| crystal | space group | case | functional | remark | result |
|---|---|---|---|---|---|
| adsorbate-free (111) surface of CoSi2 with Si/Co/Si as its top three atomic layers | - | O atom (bonded to H and C) of intact adsorbed EtCOOH, coverage 0.91 per nm² | PBEsol ΔSCF on r2SCAN+rVV10 geometries | not checked against measurements; at best metastable, as a reacted form is lower | core-level O 1s binding-energy shift (relative to O bonded to H and C in gaseous EtCOOH, after adding the adsorbate-free surface's work function) -1.41 eV |
| low-density a-InGaZnO4 (ρ = 5.53 g/cm³) | - | O atom (neighbours Zn at 1.91 Å (which has 4 O), Ga at 1.94 Å (5 O), In at 2.06 Å (5 O)), defect-free, quenched sample 1, 1 eV broadening, energy scale calibrated to ZnO's measured peak | r2SCAN with half a core hole | such values missed their lab check; a learned potential made the glass | onset energy of the oxygen K-edge NEXAFS spectrum at the 0.25 Mb level 531.05 eV; E_centroid (O K-edge XAS, 528–548 eV) 538.84 eV; O K-edge NEXAFS peak position (1st of 4) 534.5 eV; O K-edge photoabsorption peak location (no. 2 of 4) 539.0 eV; energy of the 3rd of 4 peaks in the O K-edge XAS spectrum 541.1 eV; X-ray absorption peak energy E_p (O K edge, 4th of 4 peaks) 546.1 eV |
| Si(001)-2×1 surface without adsorbates | - | band of the umbrella of CH3 bonded to Si (one mode per cell) at the reacting site after the step SiH3CH3(g) → SiH2CH3* + H* (at neighbouring atoms of two dimers in one row (bare Si and bare Ge)), 2.4 nm² cell | rev-vdW-DF2 | not checked against measurements; the product may have lower forms | IR intensity per cell with the field normal to the surface 2.0 km/mol |
| a-HfO2 slab with 6.7 surface OH per nm² | - | reaction C6H6N* + H2 → aniline + H* at a full inhibitor layer of aniline (bound by aniline + OH* → C6H6N* + H2O; 4.2 per nm²), 1.19 nm² cell, gas at 10 Pa | transition-state theory on optB88-vdW//r2SCAN+rVV10 | r2SCAN+rVV10 missed its lab check on layers' densities and losses; a lower path may exist; one patch of a glass that a learned potential made | Arrhenius activation energy at 250 °C, relative to the adsorbed state 1.04 eV; log10 of the rate constant from the adsorbed state in s⁻¹ at 250 °C 1.7; log10 k_r (reverse reaction, k_r in s⁻¹) at 250 °C 12.7; decadic logarithm of the reaction probability per incident molecule at 250 °C -13.9 |
| BN | F-43m | interstitial Cu at the coherent twin boundary on (111), a rotation twin, charge +1 | HSE06 on r2SCAN geometries | not checked against measurements | minimum segregation energy over sites in the planar fault, for the side of the polar fault on which the defect has the lower energy, negative if bound to the fault -0.605 eV |
| hydroxylated ZrO2 (monoclinic) (-111), 4.5 bridging OH/nm^2 | - | reaction O-H* + O-Zr(NEtMe)3* → (O)2Zr(NEtMe)2* + HNEtMe (later ligand exchange; following O-H* + Zr(NEtMe)4 → O-Zr(NEtMe)3* + HNEtMe; the grafted Zr is bonded to two O of the surface), 1.33 nm² cell | ωB97M-V//r2SCAN+rVV10 | not checked against measurements | reaction energy to infinitely separated products (best site among those sampled) 0.92 eV; E_rxn, adsorbed final state, no desorption 0.73 eV |
| lithium platinum hydride Li2PtH2 | Immm, #71 | r2SCAN structure, axes a < b < c | LAK | - | ⟨v_F⟩ 11.1 ×10⁵ m/s |
| amorphous In-Ga mixed oxide with a molar In-to-Ga ratio of 1:1 | - | Ga atom (bonded to 5 O at 1.85 to 2.09 Å), defect-free, quenched sample 3 | LAK on r2SCAN geometries | such values missed their lab check; a learned potential made the glass | ⁷¹Ga QCC (C_Q) -19.9 MHz |
| wurtzite GaN with Ca on 16.7% of the cation sites and Ti on 16.7% of the cation sites | - | (0001) film at -2% biaxial strain, one quasi-random Ga32Ca8Ti8N48 cell, single domain | LDA | not checked against measurements | e33 0.84 C/m²; e31 -0.63 C/m²; e15 -0.42 C/m²; effective thin-film piezoelectric coefficient e31,f -1.01 C/m² |
| splitting of molecularly adsorbed B2 into 2 B adatoms on Al/Ni-terminated NiAl(110) | - | - | harmonic transition-state theory on rev-vdW-DF2 | this method missed its lab check on barriers; the saddle has no imaginary mode on a rigid slab; the surface itself rearranges | log10 of the site-normalized backward rate constant in s⁻¹ at unit coverages, 300 °C 4.4 |
| model SiOCH: methylated a-SiO2, 2.8 Si-CH3 nm⁻², 1.4 OH nm⁻² | - | reaction O-H* + Si2Cl6 → O-Si(SiCl3)Cl2* + HCl at a full inhibitor layer of (dimethylamino)trimethylsilane (bound by SiMe3(NMe2) + H* → SiC3H9* + C2H7N; 0.7 per nm²), 1.45 nm² cell, gas at 10 Pa | transition-state theory on rev-vdW-DF2//r2SCAN+rVV10 | not checked against measurements; one patch of a glass that a learned potential made; the slab may have a lower form; with estimated vibrations | Arrhenius activation energy at 400 °C, relative to the adsorbed state 1.31 eV; log10 of the rate constant from the adsorbed state in s⁻¹ at 400 °C 1.7; log10 k_r (reverse reaction, k_r in s⁻¹) at 400 °C 2.8; activation energy from the local Arrhenius slope for gaseous product desorption at 400 °C 0.22 eV; 400 °C desorption rate constant of the gaseous product, as log10(k/s⁻¹) 12.8; decadic logarithm of the reaction probability per incident molecule at 400 °C -12.8 |
| formation of HI* and Si* from SiI* and H* on the Si-terminated IrSi (011) facet (axis convention b < a < c) | - | - | RPBE//rev-vdW-DF2 | an adsorbate has partly split; no saddle, and the path may rise further; the top lies below the separated reactants or products | barrier along the proposed path, relative to the separately adsorbed reactants 1.10 eV |
| reaction MoCp(CO)2(NO)(g) + 4 H2O(g) → Mo(s) + 7 CO(g) + 13/2 H2(g) + 1/2 N2(g) | - | - | ωB97M-V with measured sublimation enthalpies | this method missed its lab check | ΔH_298K for the reaction 3.70 eV |
| bare Cu(111) vs. a-SiO2 (4.1 OH/nm²) | - | initial uptake of HfI4 after the inhibitor bis(dimethylamino)dimethylsilane (100 Pa; a layer with a one-molecule gap in each cell wherever it stays), precursor at 10 Pa | transition-state theory on rev-vdW-DF2//r2SCAN+rVV10 (no better than guessing on published processes) | this method missed its lab check on sticking probabilities; first steps on ideal surfaces, not a film's selectivity; one patch of a glass that a learned potential made; the reference surface relaxed to a lower form; the slab has a lower form; this approach missed its lab check on selectivity; uptake on Cu(111) may be too high; uptake on SiO2 may be too high | orders of magnitude by which uptake on Cu(111) is faster than on SiO2 at 150 °C 4.4; orders of magnitude by which uptake on Cu(111) is faster than on SiO2 at 250 °C 4.6 |
| amorphous Si3N4 with areal densities of 4.3 × 10¹⁴ NH2/cm² and 4.3 × 10¹⁴ NH/cm² | - | C atom (bonded to 2 H and 2 C; one of 2 alike) of intact adsorbed BuNH2, coverage 0.86 per nm² | r2SCAN ΔSCF on r2SCAN+rVV10 geometries | its lab check passed, but had no case like this; one small patch, and a learned potential made the glass; the surface is metastable, as it has a lower form; a bond of the surface opens | BE(C 1s) relative to E_vac of the surface prior to adsorption (single-line experimental calibration) 290.07 eV |
| surface reaction SiH2N(C(CH3)(NCH3))(CH3)(ads) → Me-amd(ads) + SiH2(ads) on Ru(0001) | - | Me-amd: N,N'-dimethylacetamidinate | harmonic transition-state theory on RPBE//rev-vdW-DF2 | - | log10 of the forward rate constant in s⁻¹ at 200 °C 13.0; log10 of the forward rate constant in s⁻¹ at 300 °C 13.1; log10 of the forward rate constant in s⁻¹ at 400 °C 13.1; log10 of the site-normalized backward rate constant in s⁻¹ at unit coverages, 300 °C 7.9 |
| two-atom system of uncharged O and Pd in free space | - | lowest electronic state found, head-on collision, by centre-of-mass energy | scalar-relativistic PBE0 | not checked against measurements | apsis of the collision at 1 eV 1.434 Å; apsis of the collision at 3 eV 1.369 Å; apsis of the collision at 10 eV 1.237 Å; apsis of the collision at 30 eV 1.064 Å; apsis of the collision at 100 eV 0.842 Å; apsis of the collision at 300 eV 0.647 Å |
| gas-phase ion-pair formation e⁻ + FeCp → Fe⁺ + Cp⁻ + e⁻ | - | - | ωB97M-V//ωB97X-D3(BJ) | not checked against measurements; a ground state's spin is unsure | thermodynamic threshold energy at 0 K 8.63 eV |
| 4H-SiC | P63mc, #186 | Cl(C) center, on the hexagonal site of C, net spin 1 μB at charge +2 and 0 μB at charge +1 | r2SCAN | the spin is unsure; such values missed their lab check | relaxation energy in charge state +2, from the equilibrium geometry of charge state +1 0.39 eV; S_HR in charge state +2, from the geometry of charge state +1 6.3; ħω_eff, charge state q = +2, along the +2/+1 configuration coordinate 55 meV; relaxation energy in charge state +1, from the equilibrium geometry of charge state +2 0.27 eV; S_HR in charge state +1, from the geometry of charge state +2 4.3; ħω_eff, charge state q = +1, along the +2/+1 configuration coordinate 52 meV |
| gas-phase EI fragmentation YO(OH) + e⁻ → [Y(OH)]⁺ + O + 2e⁻ | - | - | B2GP-PLYP-D3(BJ)//ωB97X-D3(BJ) | not checked against measurements | thermodynamic threshold energy at 0 K 12.19 eV |
| hydroxylated α-Al2O3(0001), with 15.3 bridging OH per nm² | - | Sn atom (bonded to 4 O, and to O of the surface) of intact adsorbed Sn(OMe)4, coverage 0.73 per nm² | r2SCAN on r2SCAN+rVV10 geometries | - | net Bader charge of the tin atom in the ground state 2.46 e; Bader charge on core-ionised Sn, counting the hole's positive charge 2.73 e; ΔN_Bader of the adsorbate (core-hole state minus ground state, overestimates charge transfer) 0.20 |
| the product complex of the gas-phase ligand exchange Ru(C2H5)Cp(CO)2 + BH3 → RuHCp(CO)2 + BH2CH2CH3 | - | singlet | r2SCAN-D4//ωB97X-D3(BJ) | not checked against measurements | relative enthalpy ΔH at 298 K (isolated reactants taken as zero) -114.5 kJ/mol |
| NiSi2 | Fm-3m | interstitial Al | r2SCAN + defect scattering theory | not checked against measurements; the real crystal may never be dilute in its defects; may not be converged with the cell's size | specific residual resistivity (dilute limit) 4.75 μΩ cm per at.% |
| Al | Fm-3m, #225 | (111) cleavage through a layer of substitutional V on Al sites, 3.63 V per nm² or 1 per 4 primitive cells of the plane, neutral cell, cut between atomic planes 2.30 Å apart | RPBE on rescaled r2SCAN geometries | the same calculation in r2SCAN missed its lab check | E_seg per V atom (bulk → relaxed cleavage surface, negative values weaken cohesion) 0.40 eV; change in relaxed work of separation ΔW_sep/W_sep,0 relative to the pure crystal 14.7 % |
| anatase cell of 8 TiO2 units with 1 In and 1 Sb occupying Ti positions | - | lowest arrangement found, stress-free, space group P1, the ideal anatase cell's axes a ≤ b, single domain at 0 K and fixed strain | LDA | the same calculation in r2SCAN+rVV10 missed its lab check; the cell is polar, so this may be a frozen ferroelectric's response | lowest principal value of the static dielectric constant κ 20.6; middle principal value of the diagonalised static permittivity tensor 51.1; largest principal component of the total (electronic + ionic) static dielectric tensor 150 |
| GaN(10-10) (initially clean) + 6.1 HCl(ads) per nm² | - | 0.99 nm² cell | r2SCAN+rVV10 | from a provisional projection | avg. ICOHP (N–Ga back bonds, intact), before modification, surface N binding 1 added H -7.05 eV; ICOHP_avg,after of retained N–Ga back bonds for surface N coordinated by 1 added H -5.63 eV |
| CH3C(O)NCH2* + O* -> CH3C(O)NCH* + OH* on Ir (111) | - | - | harmonic transition-state theory on rev-vdW-DF2 | this method missed its lab check on barriers | log10 k_fwd (s⁻¹ per site, unit coverages) at 200 °C -0.3; log10 k_fwd (s⁻¹ per site, unit coverages) at 300 °C 2.0; log10 k_fwd (s⁻¹ per site, unit coverages) at 400 °C 3.7; log10 of the site-normalized backward rate constant in s⁻¹ at unit coverages, 300 °C 5.4 |
| ionizing electron–W(CO)3(NH3) collision in the gas phase that yields the W(CO)3 cation, a neutral NH3 fragment and 2 free electrons | - | - | ωB97M-V//ωB97X-D3(BJ) | not checked against measurements; far from the other functionals | thermodynamic threshold energy at 0 K 9.35 eV |
| the transition state of the gas-phase silylation SiH3I + SiH4 → Si2H6 + HI | - | singlet path | ωB97X-D3(BJ) | - | bond-breaking Si···I distance 3.07 Å; MBO(Si–I) for the breaking bond 0.35; bond-breaking H···Si distance 1.73 Å; MBO(H–Si) for the breaking bond 0.34; r_Si–Si (bond being formed) 2.55 Å; MBO(Si–Si) for the bond being formed 0.53 |
| two-atom system of uncharged F and Rh in free space | - | lowest electronic state found, spin-unrestricted | scalar-relativistic r2SCAN | - | difference between the numbers of majority- and minority-spin electrons at 0.5 Å 2; difference between the numbers of majority- and minority-spin electrons at 0.6 Å 2; difference between the numbers of majority- and minority-spin electrons at 0.7 Å 2; difference between the numbers of majority- and minority-spin electrons at 0.8 Å 2; difference between the numbers of majority- and minority-spin electrons at 0.9 Å 2; difference between the numbers of majority- and minority-spin electrons at 1 Å 2 |